1. w-aluminum nitride, substitutional Si impurity at the N site, charge +1, spin 1, about Cs symmetry, nucleus: N with 4 Al at 1.86 to 1.89 Å, 3.05 Å from the atom with the most spin: r2SCAN on HSE06 geometries (remark: in a test radical the isotropic part was over 25% off the all-electron value) a_iso(¹⁴N) 4.77 MHz, axial part b of the ¹⁴N hyperfine interaction (A∥ = a_iso + 2b) 1.48 MHz
2. beta-silicon nitride, substitutional Ge impurity at the Si site complexed with a vacancy on the N sublattice, charge 0, spin 1/2, on the N site with 3 Si at a mean 1.73 Å, about Cs symmetry, nucleus: N with 3 Si at 1.73 to 1.75 Å, 3.69 Å from the atom with the most spin, mean of 2 alike: PBEsol on HSE06 geometries a_iso(¹⁴N) 8.26 MHz, axial part b of the ¹⁴N hyperfine interaction (A∥ = a_iso + 2b) 0.85 MHz, ¹⁴N nuclear quadrupole coupling constant -2.19 MHz, net spin within the atom's Voronoi cell 0.017 electrons
3. wurtzite gallium nitride (P6₃mc, no. 186), substitutional Ti impurity at the Ga site, charge 0, spin 1/2, about Cs symmetry, nucleus: N with 3 Ga at 1.93 to 1.96 Å and 1 Ti at 1.99 Å, 1.99 Å from the atom with the most spin: DFT-HSE06 a_iso(¹⁴N) -3.70 MHz, axial part b of the ¹⁴N hyperfine interaction (A∥ = a_iso + 2b) 0.32 MHz, ¹⁴N nuclear quadrupole coupling constant -1.77 MHz, asymmetry parameter of the electric-field-gradient (EFG) tensor 0.14, net spin within the atom's Voronoi cell 0.005 electrons, site-projected net spin of s character (PAW sphere) -0.001 electrons
4. sinoite (disilicon dinitride oxide), substitutional Sb impurity at the Si site, charge 0, spin 1/2, about C1 symmetry, nucleus: N with 2 Si at 1.71 to 1.72 Å and 1 Sb at 1.99 Å, 1.99 Å from the atom with the most spin: r2SCAN on HSE06 geometries (remark: in a test radical the isotropic part was over 25% off the all-electron value) a_iso(¹⁴N) 20.7 MHz, axial part b of the ¹⁴N hyperfine interaction (A∥ = a_iso + 2b) 3.23 MHz
5. zinc blende boron nitride, boron–nitrogen divacancy, charge -1, spin 1/2, about Cs symmetry, nucleus: N with 3 B at 1.47 to 1.49 Å, 2.74 Å from the atom with the most spin, mean of 2 alike: DD-PBE0 on HSE06 geometries a_iso(¹⁴N) 12.6 MHz, axial part b of the ¹⁴N hyperfine interaction (A∥ = a_iso + 2b) 5.46 MHz, ¹⁴N nuclear quadrupole coupling constant -2.33 MHz, net spin within the atom's Voronoi cell 0.097 electrons